Computed values

formula; space group; theory; result
Rb2NaCmBr6; Fm-3m, cubic; r2SCAN+rVV10 shifted to the HSE06 gap; "onset of direct absorption at 10 per μm 6.11 eV; direct absorption at 589 nm 0.00 per μm; efficiency of an ideal solar cell 0.5 μm thick by direct absorption 0.0 %"
TiCs2H4F10; P21/c, monoclinic; r²SCAN; "nearest neighbours (H–F) 0.96 Å; nearest neighbours (Ti–F) 1.85 Å; nearest neighbours (Cs–F) 3.09 Å"